Calculated properties

When hexagonal BaTiO3 (P63/mmc) is calculated with PBE, the lowest optical phonon frequency at Γ (imaginary shown as negative) is -161.9 cm^-1.

We ran PBEsol on SnGeSi$_{14}$ (P$\bar{4}$2m, #111) and found that its lowest optical phonon frequency at Γ (imaginary shown as negative) is 79.50 cm^-1.

When LiAlI$_{4}$ (P$\bar{4}$m2, #115) is calculated with PBE+D3 (remark: doubtful: it relaxed to a cell whose proportions differ from the given one's by over 8%), the lowest optical phonon frequency at Γ (imaginary shown as negative) is 22.71 cm^-1.

When Sn$_{3}$PtS$_{7}$Se (R3m, #160) (uniaxial ε_[0001] = +1%, ε$_{⊥}$ = 0) is calculated with PBEsol, the lowest optical phonon frequency at Γ (imaginary shown as negative) is 63.32 cm^-1.

When Ga$_{2}$In$_{3}$P$_{3}$As$_{2}$ (Imm2, #44) is calculated with PET-MAD-S 1.6 (machine-learned potential), the lowest optical phonon frequency at Γ (imaginary shown as negative) is 51.10 cm^-1.

When VWMoSi$_{6}$ (Fmm2, #42) is calculated with PET-MAD-S 1.6 (machine-learned potential), the lowest optical phonon frequency at Γ (imaginary shown as negative) is 153.6 cm^-1.

When MgCdSTe (P3m1, #156) (+3% (0001) biaxial strain) is calculated with PBE+D3(BJ), the lowest optical phonon frequency at Γ (imaginary shown as negative) is 37.20 cm^-1.

We ran PBE+D3(BJ) on Al$_{2}$GaN$_{2}$As (P3m1, #156) and found that its lowest optical phonon frequency at Γ (imaginary shown as negative) is 104.7 cm^-1.

We ran PBEsol on rutile MnF2 (P42/mnm) (+1.2% biaxial strain in the (001) plane) (remark: not the ground state; doubtful) and found that its lowest optical phonon frequency at Γ (imaginary shown as negative) is 81.90 cm^-1.

We ran PET-MAD-S 1.6 (machine-learned potential) on Al$_{5}$PAs$_{4}$ (R3m, #160) and found that its lowest optical phonon frequency at Γ (imaginary shown as negative) is 53.48 cm^-1.

When a sheet of ZrNCl (+1.2% equibiaxial in-plane strain) is calculated with PBEsol, the lowest optical phonon frequency at Γ (imaginary shown as negative) is 72.19 cm^-1.

When As$_{2}$Te$_{2}$S (R3m, #160) is calculated with rev-vdW-DF2, the lowest optical phonon frequency at Γ (imaginary shown as negative) is -30.70 cm^-1.